Calculated properties

We ran r2SCAN+rVV10 on the reaction O-H* + Ge(OEt)4 → O-Ge(OEt)3* + EtOH (first ligand exchange) on hydroxylated α-cristobalite SiO2(101) (single silanols, 4.9 OH/nm²) (1.63 nm² cell) and found that its zero-point correction to the activation barrier (from the adsorbed state) is -0.08 eV, its zero-point correction to the transition-state energy (relative to the separated reactants) is -0.09 eV, its zero-point correction to the adsorption energy before reaction is 0.00 eV and its zero-point correction to the reaction energy (from the separated reactants to the separated products) is 0.00 eV.
We ran r2SCAN+rVV10 on the reaction AsH2C(CH3)3(g) + CH3* → AsHC(CH3)3* + CH4(g) (exchange with a surface group; the molecule's H atom bonds to the surface group's C atom, and the rest of the molecule stays on the surface) at a surface Ga atom at the trench's edge on β2 phase of the otherwise clean GaAs(001)-(2×4) surface (a neighbouring As bears H, 2.55 nm² cell) and found that its zero-point correction to the activation barrier (from the adsorbed state) is -0.09 eV, its zero-point correction to the transition-state energy (relative to the separated reactants) is -0.08 eV, its zero-point correction to the adsorption energy before reaction is 0.01 eV and its zero-point correction to the reaction energy (from the separated reactants to the separated products) is 0.02 eV.
When the reaction Si2H6(g) → SiH3* + SiH3* (dissociative adsorption; SiH3 goes to the In adatom and SiH3 to the In rest atom) at an adatom and the nearest rest atom (bare In and bare In) on InN (0001) surface, 2×2, In adatoms, otherwise adsorbate-free (1.30 nm² cell) is calculated with r2SCAN+rVV10 (remark: its electronic state is in doubt; the surface has already gained unpaired spins), the zero-point correction to the activation barrier (from the adsorbed state) is -0.11 eV and the zero-point correction to the adsorption energy before reaction is 0.01 eV.
When the ligand transfer F* + HCl → Cl* + HF, which hands Cl to a top Y atom (originally bonded to 8 F) on YF3(010) (1.66 nm² cell) is calculated with r2SCAN+rVV10, the zero-point correction to the activation barrier (from the adsorbed state) is 0.00 eV, the zero-point correction to the transition-state energy (relative to the separated reactants) is 0.06 eV, the zero-point correction to the adsorption energy before reaction is 0.06 eV and the zero-point correction to the reaction energy (from the separated reactants to the separated products) is 0.05 eV.
When the reaction NH3 → NH2* + H* (dissociative adsorption) on InAs(110) clean surface (1.57 nm² cell) is calculated with r2SCAN+rVV10, the zero-point correction to the activation barrier (from the adsorbed state) is -0.23 eV, the zero-point correction to the transition-state energy (relative to the separated reactants) is -0.12 eV, the zero-point correction to the adsorption energy before reaction is 0.11 eV and the zero-point correction to the reaction energy (from the separated reactants to the product) is -0.08 eV.
When the etch step (*Si)2(*SiF)GeF → the surface without it + GeF2(g) (GeF2 leaving, with its neighbour's F; Ge in place of the reacting Si atom) on F-terminated Si(100)-(2×1), one F per dimer atom (1.18 nm² cell) is calculated with r2SCAN+rVV10 (remark: the saddle covers only part of the step), the zero-point correction to the activation barrier is -0.05 eV.
We ran r2SCAN+rVV10 on the reaction SiH3(NiPr2) → SiH3* + NiPr2* (dissociative adsorption) on bare monoclinic ZrO2(-111) (1.33 nm² cell) and found that its zero-point correction to the activation barrier (from the adsorbed state) is -0.01 eV, its zero-point correction to the transition-state energy (relative to the separated reactants) is 0.01 eV, its zero-point correction to the adsorption energy before reaction is 0.02 eV and its zero-point correction to the reaction energy (from the separated reactants to the product) is 0.03 eV.
We ran r2SCAN+rVV10 on the reaction H2O(g) → OH* + H* (dissociative adsorption) at two neighbouring top atoms (bare C and bare C) on otherwise hydrogen-terminated diamond(111) (0.88 nm² cell) (remark: a structure isn't fully relaxed) and found that its zero-point correction to the activation barrier (from the adsorbed state) is -0.07 eV.
When the reaction SiH2Cl2(g) → SiH2Cl* + Cl* (dissociative adsorption; SiH2Cl goes to the Ge atom and Cl to the Sn atom) at neighbouring atoms of two dimers in one row (bare Ge and bare Sn) on otherwise hydrogen-terminated Ge(001) 2x1 surface (2.56 nm² cell) is calculated with r2SCAN+rVV10, the zero-point correction to the activation barrier (from the adsorbed state) is -0.02 eV, the zero-point correction to the transition-state energy (relative to the separated reactants) is 0.00 eV, the zero-point correction to the adsorption energy before reaction is 0.02 eV and the zero-point correction to the reaction energy (from the separated reactants to the product) is 0.01 eV.
When the reaction H2S → SH* + H* (dissociative adsorption) on (2×1) oxygen-covered W(110) surface at half-monolayer coverage in threefold sites (1.13 nm² cell) is calculated with r2SCAN+rVV10, the zero-point correction to the activation barrier (from the adsorbed state) is -0.05 eV, the zero-point correction to the transition-state energy (relative to the separated reactants) is 0.03 eV, the zero-point correction to the adsorption energy before reaction is 0.09 eV and the zero-point correction to the reaction energy (from the separated reactants to the product) is 0.03 eV.
We ran r2SCAN+rVV10 on the ligand transfer F* + CCl4 → Cl* + CFCl3, which hands Cl to a top Zr atom (originally bonded to 6 F) on beta-ZrF4 (-111) (1.80 nm² cell) (remark: the saddle may be that of another motion) and found that its zero-point correction to the activation barrier (from the adsorbed state) is 0.01 eV and its zero-point correction to the transition-state energy (relative to the separated reactants) is 0.03 eV.
We ran r2SCAN+rVV10 on the etch step *Ta + *F → TaF(g) (the Ta is an adatom, and takes F from the terrace) on Ta(110) at a terrace loading of 0.8 F/nm² (1.23 nm² cell) and found that its zero-point correction to the activation barrier is -0.02 eV.